| crystal | symmetry | case | method | surface energy [J/m2] |
|---|---|---|---|---|
| (100) LiCdBi surface | F-43m | - | r²SCAN+D4 | 0.51 |
| Na2MgSc2Te5 | P3m1 | (01-12) surface | DFT (r2SCAN) | 0.38 |